compound; case; method; maximum bond angle θ(F-In-P) [°]
gaseous InF3(PMe3)⁻; doublet, anion of: trifluoro(trimethylphosphine)indium; ωB97X-D3(BJ); 80